r2SCAN gives the recoil ejection of Al from the surface of clean AlN(10-10) (kick along the outward normal to the Al atom, which has 3 Al-N bonds to the surface and lies 0.21 Å below the highest atom, 0.93 nm² cell at 0 K) a mean length of its Al-N bonds to the surface (before the kick) of 1.81 Å, a Bader charge of the kicked Al (before the kick) of 2.32 e and a mean Bader charge of the N bonded to it (before the kick) of -2.37 e.